{"compound": "amorphous In-Ga-Zn oxide (In:Ga:Zn = 2:1:1)", "system": "O atom (bonded to 1 In, 2 Ga and 1 Zn at 1.88 to 2.28 Å), defect-free, quenched sample 3", "method": "DFT (r2SCAN)", "remark": "such values missed their lab check; a learned potential made the glass", "quadrupole coupling C_Q of ¹⁷O [MHz]": 2.79, "field-gradient asymmetry η": 0.42}
{"compound": "amorphous indium-zinc oxide (1:3 In:Zn)", "system": "O atom (bonded to 1 In and 3 Zn; 2.73 Å from the defect) (the lower in coupling of 2 such) at an O vacancy holding two H (charge 0; as two H on metals; the missing O was bonded to 2 In and 2 Zn; nearest metals Zn at 1.9 Å, Zn at 2.3 Å, In at 2.4 Å, In at 2.6 Å and Zn at 2.7 Å)", "method": "DFT (r2SCAN)", "remark": "such values missed their lab check; a learned potential made the glass; includes a lasting rearrangement of the glass", "quadrupole coupling C_Q of ¹⁷O [MHz]": -2.79, "field-gradient asymmetry η": 0.78}
{"compound": "amorphous oxide with a metal composition of In:Ga:Zn = 3:2:1", "system": "O atom (bonded to 2 In, 1 Ga and 1 Zn at 1.94 to 2.18 Å), pristine, quenched model 1", "method": "DFT (r2SCAN)", "remark": "such values missed their lab check; a learned potential made the glass", "quadrupole coupling C_Q of ¹⁷O [MHz]": -2.56, "field-gradient asymmetry η": 0.47}
{"compound": "amorphous InGaZnO4 quenched at 3 K/ps", "system": "O atom (bonded to 1 In, 1 Ga and 2 Zn; 3.94 Å from the defect) at an O vacancy (charge 0; the missing O was bonded to 3 Ga; nearest metals Ga at 1.7 Å, Ga at 1.9 Å, Ga at 2.4 Å, Ga at 2.8 Å and Zn at 3.3 Å)", "method": "LAK on r2SCAN geometries", "remark": "such values missed their lab check; a learned potential made the glass", "quadrupole coupling C_Q of ¹⁷O [MHz]": -2.82}
{"compound": "amorphous oxide with a metal composition of In:Ga:Zn = 4:1:1", "system": "O atom (bonded to 4 In; to 3 In and 1 Zn without the defect; 2.50 Å from the defect) at interstitial H (charge -1; as H on metal; nearest metals Zn at 1.7 Å, In at 2.3 Å, In at 2.4 Å, In at 2.5 Å and In at 3.0 Å)", "method": "LAK on r2SCAN geometries", "remark": "such values missed their lab check; a learned potential made the glass; usually not the lowest form at this charge; includes a lasting rearrangement of the glass", "quadrupole coupling C_Q of ¹⁷O [MHz]": -1.53}
{"compound": "amorphous In-Ga-Zn oxide (In:Ga:Zn = 2:1:2)", "system": "O atom (bonded to 3 In; 3.22 Å from the defect) at an O vacancy (charge 0; the missing O was bonded to 1 In and 2 Ga; nearest metals Ga at 1.2 Å, In at 1.9 Å, Ga at 2.1 Å, Ga at 3.3 Å and Zn at 3.4 Å)", "method": "HSE06 on r2SCAN geometries", "remark": "such values missed their lab check; a learned potential made the glass; it may ionize in a larger cell", "quadrupole coupling C_Q of ¹⁷O [MHz]": 5.04}
{"compound": "amorphous indium-zinc oxide (1:1 In:Zn)", "system": "O atom (bonded to 3 In and 1 Zn; 3.02 Å from the defect) at interstitial H (charge -1; as H on metal; nearest metals Zn at 1.6 Å, In at 2.1 Å, In at 2.3 Å, Zn at 2.6 Å and Zn at 3.1 Å)", "method": "LAK on r2SCAN geometries", "remark": "such values missed their lab check; a learned potential made the glass; usually not the lowest form at this charge; includes a lasting rearrangement of the glass", "quadrupole coupling C_Q of ¹⁷O [MHz]": 1.86}
{"compound": "amorphous In-Ga-Zn oxide (In:Ga:Zn = 1:1:2)", "system": "O atom (bonded to 1 Ga and 2 Zn; 3.83 Å from the defect) at an O vacancy (charge +2; the missing O was bonded to 1 In, 1 Ga and 2 Zn; nearest metals Zn at 2.4 Å, Zn at 2.4 Å, Ga at 2.6 Å, Zn at 3.3 Å and Ga at 3.4 Å)", "method": "HSE06 on r2SCAN geometries", "remark": "such values missed their lab check; a learned potential made the glass; includes a lasting rearrangement of the glass", "quadrupole coupling C_Q of ¹⁷O [MHz]": 5.13}
{"compound": "amorphous indium-zinc oxide (2:1 In:Zn)", "system": "O atom (bonded to 3 In and 2 Zn at 2.11 to 2.32 Å), pristine, quenched model 1", "method": "r2SCAN with semicore states", "remark": "such values missed their lab check; a learned potential made the glass; the sign means little, as η is near 1", "quadrupole coupling C_Q of ¹⁷O [MHz]": 1.96}
{"compound": "amorphous indium-gallium oxide (1:5 In:Ga)", "system": "O atom (bonded to 2 In and 2 Ga; 3.84 Å from the defect) at interstitial H (charge -1; as a hydroxyl; nearest metals Ga at 2.4 Å, Ga at 2.7 Å, In at 2.7 Å, Ga at 2.9 Å and Ga at 3.6 Å)", "method": "DFT (r2SCAN)", "remark": "such values missed their lab check; a learned potential made the glass; metals trap two of the electrons, and in HSE06 such forms are almost never as stable as charge +1; includes a lasting rearrangement of the glass", "quadrupole coupling C_Q of ¹⁷O [MHz]": -3.23, "field-gradient asymmetry η": 0.63}
{"compound": "amorphous oxide with a metal composition of In:Ga:Zn = 10:1:1", "system": "O atom (bonded to 2 In, 1 Ga and 1 Zn; 3.52 Å from the defect) at an O vacancy (charge +2; the missing O was bonded to 2 In, 1 Ga and 1 Zn; nearest metals Zn at 1.9 Å, In at 2.3 Å, In at 2.5 Å, Ga at 2.5 Å and Ga at 3.6 Å)", "method": "HSE06 on r2SCAN geometries", "remark": "such values missed their lab check; a learned potential made the glass", "quadrupole coupling C_Q of ¹⁷O [MHz]": 2.99}
{"compound": "amorphous indium-gallium oxide (3:1 In:Ga)", "system": "O atom (bonded to 3 In and 1 Ga; 3.25 Å from the defect) at an O vacancy holding one H (charge +1; as H on metal; the missing O was bonded to 4 In; nearest metals In at 2.1 Å, In at 2.2 Å, In at 2.3 Å, In at 3.0 Å and Ga at 3.3 Å)", "method": "HSE06 on r2SCAN geometries", "remark": "such values missed their lab check; a learned potential made the glass", "quadrupole coupling C_Q of ¹⁷O [MHz]": 2.13}
{"compound": "amorphous In-Ga-Zn oxide (In:Ga:Zn = 3:1:1)", "system": "O atom (bonded to 4 In; 3.44 Å from the defect) at interstitial H (charge -1; as a hydroxyl; nearest metals In at 2.5 Å, In at 2.6 Å, In at 2.7 Å, Zn at 2.8 Å and In at 2.8 Å)", "method": "LAK on r2SCAN geometries", "remark": "such values missed their lab check; a learned potential made the glass; metals trap two of the electrons, and in HSE06 such forms are almost never as stable as charge +1; includes a lasting rearrangement of the glass", "quadrupole coupling C_Q of ¹⁷O [MHz]": 3.18}
{"compound": "amorphous-phase In2O3", "system": "O atom (bonded to 3 In; 3.67 Å from the defect) at interstitial H (charge -1; as a hydroxyl; nearest metals In at 2.5 Å, In at 2.5 Å, In at 2.6 Å, In at 2.8 Å and In at 2.8 Å)", "method": "HSE06 on r2SCAN geometries", "remark": "such values missed their lab check; a learned potential made the glass; it may ionize in a larger cell; metals trap two of the electrons, and in HSE06 such forms are almost never as stable as charge +1; includes a lasting rearrangement of the glass", "quadrupole coupling C_Q of ¹⁷O [MHz]": 5.13}
{"compound": "amorphous oxide with a metal composition of In:Ga:Zn = 1:3:2", "system": "O atom (bonded to 1 In, 1 Ga and 1 Zn; 2.94 Å from the defect) at an O vacancy holding two H (charge +2; as one H on metal and a hydroxyl; the missing O was bonded to 2 In, 1 Ga and 1 Zn; nearest metals Ga at 1.7 Å, In at 2.2 Å, Zn at 2.6 Å, In at 2.7 Å and Ga at 3.7 Å)", "method": "DFT (r2SCAN)", "remark": "such values missed their lab check; a learned potential made the glass", "quadrupole coupling C_Q of ¹⁷O [MHz]": 4.72, "field-gradient asymmetry η": 0.37}
{"compound": "amorphous oxide with a metal composition of In:Ga:Zn = 3:1:2", "system": "O atom (bonded to 3 In at 2.03 to 2.10 Å), pristine, quenched model 5", "method": "r2SCAN with semicore states", "remark": "such values missed their lab check; a learned potential made the glass", "quadrupole coupling C_Q of ¹⁷O [MHz]": 5.49}
{"compound": "amorphous In-Ga-Zn oxide (In:Ga:Zn = 1:1:4)", "system": "O atom (bonded to 1 Ga and 2 Zn at 1.79 to 1.96 Å), defect-free, quenched sample 4", "method": "LAK on r2SCAN geometries", "remark": "such values missed their lab check; a learned potential made the glass", "quadrupole coupling C_Q of ¹⁷O [MHz]": 3.91}
{"compound": "amorphous Ga2O3", "system": "O atom (bonded to 2 Ga; 3.03 Å from the defect) at an O vacancy holding two H (charge +2; as one H on metal and a hydroxyl; the missing O was bonded to 4 Ga; nearest metals Ga at 1.8 Å, Ga at 2.1 Å, Ga at 2.2 Å, Ga at 2.4 Å and Ga at 3.3 Å)", "method": "HSE06 on r2SCAN geometries", "remark": "such values missed their lab check; a learned potential made the glass", "quadrupole coupling C_Q of ¹⁷O [MHz]": -5.76}
{"compound": "amorphous gallium-zinc oxide (1:5 Ga:Zn)", "system": "O atom (bonded to 1 Ga and 2 Zn at 1.84 to 1.95 Å), pristine, quenched model 2", "method": "LAK on r2SCAN geometries", "remark": "such values missed their lab check; a learned potential made the glass; the sign means little, as η is near 1", "quadrupole coupling C_Q of ¹⁷O [MHz]": -4.35}
{"compound": "amorphous oxide with a metal composition of In:Ga:Zn = 1:3:6", "system": "O atom (bonded to 2 In and 2 Zn; 3.00 Å from the defect) at an O vacancy (charge 0; the missing O was bonded to 4 Zn; nearest metals Zn at 1.6 Å, Zn at 1.7 Å, Zn at 1.8 Å, Zn at 1.9 Å and Zn at 2.7 Å)", "method": "HSE06 on r2SCAN geometries", "remark": "such values missed their lab check; a learned potential made the glass", "quadrupole coupling C_Q of ¹⁷O [MHz]": 2.82}
{"compound": "amorphous gallium-zinc oxide (1:1 Ga:Zn)", "system": "O atom (neighbours Ga at 1.85 Å (which has 3 O), Ga at 1.88 Å (4 O), Zn at 1.92 Å (3 O); 2.8 Å from the defect) at an O vacancy (charge 0; the missing O was bonded to 2 Ga and 2 Zn; nearest metals Zn at 1.7 Å, Ga at 1.8 Å, Ga at 1.8 Å, Zn at 2.6 Å and Zn at 3.1 Å)", "method": "LAK on r2SCAN geometries", "remark": "such values missed their lab check; a learned potential made the glass", "quadrupole coupling C_Q of ¹⁷O [MHz]": 5.97, "field-gradient asymmetry η": 0.45}
{"compound": "amorphous oxide with a metal composition of In:Ga:Zn = 4:2:3", "system": "O atom (bonded to 3 In at 2.12 to 2.21 Å), pristine, quenched model 6", "method": "LAK on r2SCAN geometries", "remark": "such values missed their lab check; a learned potential made the glass", "quadrupole coupling C_Q of ¹⁷O [MHz]": 3.74}
{"compound": "amorphous oxide with a metal composition of In:Ga:Zn = 5:1:3", "system": "O atom (bonded to 3 In and 1 Zn; 2.80 Å from the defect) at an O vacancy (charge 0; the missing O was bonded to 3 In and 1 Zn; nearest metals In at 1.7 Å, In at 1.9 Å, Zn at 2.2 Å, In at 2.7 Å and In at 3.5 Å)", "method": "LAK on r2SCAN geometries", "remark": "such values missed their lab check; a learned potential made the glass; the sign means little, as η is near 1", "quadrupole coupling C_Q of ¹⁷O [MHz]": 1.31}
{"compound": "amorphous indium-gallium oxide (2:1 In:Ga)", "system": "O atom (bonded to 2 In and 1 Ga; 3.46 Å from the defect) at interstitial H (charge +1; as a hydroxyl; nearest metals Ga at 2.4 Å, In at 2.4 Å, Ga at 2.6 Å, Ga at 2.6 Å and In at 2.8 Å)", "method": "LAK on r2SCAN geometries", "remark": "such values missed their lab check; a learned potential made the glass; includes a lasting rearrangement of the glass", "quadrupole coupling C_Q of ¹⁷O [MHz]": 4.87}
{"compound": "amorphous Ga-Zn oxide (Ga:Zn = 1:2)", "system": "O atom (bonded to 4 Zn; 3.12 Å from the defect) at interstitial H (charge -1; as a hydroxyl; nearest metals Ga at 2.3 Å, Ga at 2.5 Å, Ga at 2.6 Å, Zn at 3.1 Å and Zn at 3.1 Å)", "method": "LAK on r2SCAN geometries", "remark": "such values missed their lab check; a learned potential made the glass; metals trap two of the electrons, and in HSE06 such forms are almost never as stable as charge +1", "quadrupole coupling C_Q of ¹⁷O [MHz]": 4.42}
{"compound": "amorphous indium-gallium oxide (1:1 In:Ga)", "system": "O atom (bonded to 4 In; 3.00 Å from the defect) at interstitial H (charge -1; as H on metal; nearest metals In at 1.9 Å, In at 2.3 Å, In at 2.7 Å, In at 3.2 Å and Ga at 3.4 Å)", "method": "DFT (r2SCAN)", "remark": "such values missed their lab check; a learned potential made the glass; usually not the lowest form at this charge", "quadrupole coupling C_Q of ¹⁷O [MHz]": 4.09, "field-gradient asymmetry η": 0.17}
{"compound": "amorphous oxide with a metal composition of In:Ga:Zn = 2:2:1", "system": "O atom (bonded to 1 In and 2 Ga at 1.81 to 2.18 Å), pristine, quenched model 1", "method": "r2SCAN with semicore states", "remark": "such values missed their lab check; a learned potential made the glass", "quadrupole coupling C_Q of ¹⁷O [MHz]": 6.12}
{"compound": "amorphous indium-gallium oxide (1:2 In:Ga)", "system": "O atom (bonded to 2 In and 2 Ga at 1.96 to 2.26 Å), pristine, quenched model 1", "method": "HSE06 on r2SCAN geometries", "remark": "such values missed their lab check; a learned potential made the glass", "quadrupole coupling C_Q of ¹⁷O [MHz]": 1.16}